## LiAgBiNbO6 in R3
DFT (PBE) results
remark: doubtful: the cell and its end members may not have kept one structure
E_mix (ref. Li2BiNbO6 and Ag2BiNbO6, both R3): 21.82 meV atom⁻¹